Computed values

compound & space group & functional & result \\
\hline
Ca$_2$PtN$_2$ & Immm, No. 71 & DFT-HSE06 & calculated energy band gap 0.71 eV \\
KNbS$_2$ & P6$_3$/mmc, No. 194 & DFT-r2SCAN & formation enthalpy -1.40 eV atom⁻¹ \\